First-principles data

An O atom (neighbours Ga at 1.86 Å (which has 4 O), In at 2.14 Å (6 O), In at 2.32 Å (6 O), In at 2.39 Å (6 O)) in amorphous In-Ga-O with In:Ga = 3:1 (defect-free, quenched sample 7) was studied in r2SCAN ΔSCF (remark: not checked against measurements; a learned potential made the glass), where its O 1s binding energy relative to the average for oxygen in the defect-free film equals -0.02 eV.

Within DFT-HSE06, the N_O-N_O associate in tetragonal rutile SnO2 (charge -1, spin 1/2, about Cs symmetry, nucleus: Sn with 1 N at 2.02 Å and 5 O at 2.08 to 2.10 Å, 4.18 Å from the atom with the most spin, mean of 2 alike) (remark: the isotropic part lacks core polarization) is found to have an a_iso(¹¹⁹Sn) of 32.2 MHz and a ¹¹⁹Sn dipolar hyperfine coupling T (A∥ = a_iso + 2T) of 0.60 MHz.

Within dielectric-dependent range-separated hybrid r2SCAN, a single hydrogen atom adsorbed on a suspended BiOCl monolayer (remark: the defect holds the carrier little better than the perfect sheet does; such values missed their lab check) is found to have a (-1/-2) thermodynamic transition level above the valence band edge of 4.87 eV, a (-1/-2) thermodynamic transition level below the conduction band edge of 0.06 eV and an ε(-1/-2) vs. vacuum of -3.94 eV.

Within r2SCAN-D4/SMD//B3LYP-D4, the aqueous oxidation of the Ge-Ge bond of Ge(OGeH3)3-GeH3 (a cluster model of germanium under its native oxide) by H2O2 (3 further explicit waters, etchant at 1 mol/L, multistep oxidation) (remark: this method missed its lab check; ωB97M-V's barriers for Ge and SiGe are far above those from measured etch rates) is found to have a free energy of activation ΔG_act (25 °C, max. rise from reactants or any prior minimum) of 73.2 kJ mol⁻¹ and a base-10 logarithm of the per-bond Eyring rate in s⁻¹ at 25 °C and an etchant concentration of 1 mol L⁻¹ of 0.0.

Within DFT-r2SCAN, a Cd_Zr center in ZrHfO4 [P-1, No. 2] (an ordered alloy) (remark: this charge state isn't settled) is found to have a shortest Cd–O bond length, q = +1 of 2.16 angstrom and a Cd dopant offset from the lattice site at q = +1 of 0.23 angstrom.

Within B3LYP-D4/C-PCM, the intermediate in the aqueous cleavage of the Si-O bond of Si(CH3)(OH)2-OSiH3 (a cluster model of a low-k organosilicate) by F⁻ (2 further explicit waters, etchant at 1 mol/L, associative path; at this point: adduct) is found to have a d(Si–O) for the bond to the leaving group of 1.781 angstrom, a Si–F distance to the incoming group of 1.794 angstrom and an angle of the new bond relative to the bond to the leaving group of 175 degrees.

An O atom (neighbours Ga at 1.84 Å (which has 4 O), Ga at 1.92 Å (3 O), Zn at 1.98 Å (5 O); 2.86 Å from the defect) at an O vacancy holding one H (charge -1; as H on metal; the missing O was bonded to 1 Ga and 2 Zn; nearest metals Ga at 1.6 Å, Zn at 1.7 Å, Zn at 2.3 Å, Zn at 3.1 Å and Zn at 3.2 Å) in amorphous In-Ga-Zn-O (In:Ga:Zn = 1:1:4) was studied in DFT-r2SCAN (remark: not checked against measurements; a learned potential made the glass; metals trap two of the electrons, and in HSE06 such forms are almost never as stable as charge +1; without the cell's charged background, about 0.2 eV higher per unit of positive charge; with the core hole its sign may differ), where its O 1s binding energy shift in the initial-state approximation, relative to the O mean in the pristine film equals 0.00 eV and its initial-state ΔBE(O 1s) vs. the same atom without the defect equals -0.28 eV.

one sulfur atom introduced into the amorphous W2N structure (in one cell, at the highest saddle of the easiest endless path, with nearby atoms W 2.28, W 2.28, W 2.32, W 2.36, N 2.40, N 2.58, W 2.86 Å away, without zero-point energy) was studied in DFT-r2SCAN (remark: not checked against measurements; a most stable site has a host atom moved to another place, and a lower one may have been missed; an unconverged hop may be higher; for H in metallic glasses such barriers are mostly above the measured ones; a learned potential made the glass), where its diffusivity activation energy (Ea) equals 3.45 eV.

A Cl_i center in α-NbO2 [I41/a, No. 88] was studied in DFT-r2SCAN (remark: the guest may have taken a host atom's site; this charge state isn't settled), where its shortest Cl–Nb bond length, q = +7 equals 2.42 angstrom.

Within r2SCAN-D4//ωB97X-D3(BJ), the reaction Cr(CO)4(PH3)(g) + e⁻ → Cr(CO)3(PH3)⁺(g) + CO(g) + 2e⁻ (remark: not checked against measurements; a ground state's spin is unsure) is found to have a thermochemical threshold Eth(0 K) of 8.85 eV.

An O atom (bonded to 2 In and 1 Ga; 2.74 Å from the defect) at interstitial H (charge -1; as H on metal; nearest metals Zn at 1.7 Å, Zn at 1.7 Å, In at 3.2 Å, In at 3.2 Å and Zn at 3.5 Å) in amorphous In-Ga-Zn oxide (In:Ga:Zn = 2:1:2) was studied in DFT-r2SCAN (remark: not checked against measurements; a learned potential made the glass; usually not the lowest form at this charge; without the cell's charged background, about 0.2 eV higher per unit of positive charge; with the core hole its sign may differ), where its O 1s binding energy shift in the initial-state approximation, relative to the O mean in the pristine film equals 0.06 eV and its initial-state ΔBE(O 1s) vs. the same atom without the defect equals -0.01 eV.

A Co_Al center in Al2Pt [Fm-3m, No. 225] (rich limits set by the pure elements or spontaneous vacancies, ignoring other compounds) was studied in RPBE on r2SCAN geometries (remark: not checked against measurements), where its solution energy of Co under Pt-rich conditions, relative to bulk Co equals 0.34 eV and its solution energy of Co under Al-rich conditions, relative to bulk Co equals 1.66 eV.

Within DFT-r2SCAN, cubic zinc-blende AlN with 16.7% of the cations substituted by Mg and 16.7% by Sn (stress-free, one quasi-random Al32Mg8Sn8N48 cell) (remark: not checked against measurements) is found to have an a-axis lattice constant of 4.514 angstrom.

The V_O-V_O associate in theta-Al2O3 (charge -1, spin 1/2, on the O site with 3 Al at a mean 1.83 Å and the O site with 3 Al at a mean 1.79 Å, about C1 symmetry, nucleus: Al with 3 O at 1.79 to 1.84 Å, 3.15 Å from the atom with the most spin) was studied in DD-PBE0 on HSE06 geometries (remark: the isotropic part lacks core polarization), where its ²⁷Al isotropic hyperfine coupling constant equals 347 MHz and its ²⁷Al dipolar hyperfine coupling b (A∥ = a_iso + 2b) equals 18.1 MHz.

Within ωB97M-V/SMD//B3LYP-D4, the intermediate in the aqueous cleavage of the Si-H bond of Si(SiH3)(OH)2-H (a cluster model of silicon) by water (helped by H3PO4) (3 further explicit waters, etchant at 1 mol/L, associative path; at this point: adduct) is found to have a WBI(Si–H_leaving) of 0.86, an IAO-derived charge of the silicon center of 1.21 e and a leaving H atom charge (IAO) of -0.22 e.

Interstitial Ni at the 90° Shockley partial in Ge [Fd-3m] (Burgers vector 1/6⟨112⟩, line along ⟨110⟩, glide plane (111), core structure: glide set, with the double-period reconstruction, one defect per 16.1 Å of line) was studied in HSE06 on r2SCAN geometries (remark: not checked against measurements; an electronic state is unsure), where its ground-state charge of the core-segregated defect with EF at the middle of the band gap equals 0.00 e and its equilibrium charge state q in the bulk for EF = E_VBM + Eg/2 equals 0.00 e.

A neutral N atom on C's site in H-covered 3C-SiC(001)-2×1 (1.52 nm² cell) was studied in RPBE//r2SCAN+rVV10 (remark: r2SCAN+rVV10 missed its lab check), where its layer-8-to-layer-2 segregation energy, negative if favored equals 0.34 eV, its segregation energy from the eighth atomic layer to the fourth atomic layer (between the dimer rows) (negative if favourable) equals 0.21 eV, its segregation energy from the eighth atomic layer to the fourth atomic layer (under a dimer row) (negative if favourable) equals 0.20 eV and its segregation energy from the eighth atomic layer to the sixth atomic layer (negative if favourable) equals 0.14 eV.

The V_N-Zn_Ga associate in GaN (net spin 1 μB at charge +1 and 0 μB at charge 0) was studied in DFT-HSE06 (remark: one charge is never the lowest (negative U)), where its ΔQ (+1/0) equals 3.64 amu^½ Å and its peak atomic displacement for the +1/0 charge-state pair equals 0.26 angstrom.

P replacing Mo at the (114)[1-10] STGB in C11b MoSi2 (substituting on the most compressed Mo site, one solute atom per 0.81 nm²) was studied in DFT-r2SCAN (remark: not checked against measurements), where its solute binding energy relative to a substitutional site in bulk MoSi2, negative if bound equals -0.81 eV.

Within DFT-HSE06, the N_C-Ge_C associate in C [Fd-3m, No. 227] (charge 0, spin 1/2, about Cs symmetry, nucleus: N with 2 C at 1.43 Å and 1 Ge at 1.73 Å, part of the defect, 2.02 Å from the atom with the most spin) is found to have a p-projected spin magnetization within the atom's PAW sphere of 0.125 electrons.

the product complex (PC) of the gas-phase ligand-exchange reaction RhCl3 + Al(N(CH3)2)3 ⟶ Rh(N(CH3)2)Cl2 + Al(N(CH3)2)2Cl (singlet) was studied in r2SCAN-D4//ωB97X-D3(BJ) (remark: not checked against measurements; a ground state's spin is unsure), where its enthalpy at 298 K with respect to the infinitely separated reactants equals -368.2 kJ mol⁻¹.

A Zn atom (with a share of the trapped electrons; neighbours O at 1.90, 2.01 and 2.46 Å; nearest metal Ga at 2.36 Å; 2.55 Å from the defect) at interstitial H (charge -1; as a hydroxyl; nearest metals Ga at 2.4 Å, Zn at 2.5 Å, Zn at 2.6 Å, Zn at 2.6 Å and Ga at 2.7 Å) in amorphous Ga-Zn oxide (Ga:Zn = 2:1) was studied in LAK on r2SCAN geometries (remark: such values missed their lab check; a learned potential made the glass; metals trap two of the electrons; includes a lasting rearrangement of the glass), where its ⁶⁷Zn quadrupolar coupling constant C_Q equals 39.6 MHz and its asymmetry parameter of the nuclear quadrupole interaction equals 0.62.

the aqueous cleavage of the Si-O bond of SiF3-OTi(OH)3 (a cluster model of a silicate of Ti) by H3PO4 (3 further explicit waters, etchant at 1 mol/L, associative path) was studied in LC-ωPBE-D3(BJ)/SMD//B3LYP-D4 (remark: this method missed its lab check; includes the metal's uptake of water; the metal may hold too few waters; forms with a further bridge, which can be much lower, were left out), where its Gibbs free energy of association of the separated reactants into the reactant complex at 25 °C equals -7.5 kJ mol⁻¹, its ΔG‡(TS1) vs. separated reactants (Si–O formation, 25 °C) equals 16.0 kJ mol⁻¹, its free energy of intermediate 1 (adduct) at 25 °C with respect to the separated reactants equals -11.4 kJ mol⁻¹, its ΔG(separated reactants → TS2) at 25 °C with 2 H transfers in TS2 equals 17.1 kJ mol⁻¹, its ΔG(separated reactants → adduct Int2) at 25 °C equals 3.1 kJ mol⁻¹ and its free energy of the product complex with respect to the isolated reactants at 25 °C equals 9.8 kJ mol⁻¹.

An O atom (bonded to 3 In; 2.94 Å from the defect) at an O vacancy with one H 2.5 Å away (charge -1; as H on metal; the missing O was bonded to 2 In, 1 Ga and 1 Zn; the metals nearest to the vacant site are In at 1.8 Å, In at 1.9 Å, In at 2.7 Å, In at 3.3 Å and Ga at 3.6 Å) in amorphous In-Ga-Zn-O (In:Ga:Zn = 5:1:3) was studied in LAK on r2SCAN geometries (remark: such values missed their lab check; a learned potential made the glass; it may ionize in a larger cell; metals trap two of the electrons, and in HSE06 such forms are almost never as stable as charge +1), where its ¹⁷O NMR quadrupolar coupling parameter C_Q equals 5.12 MHz.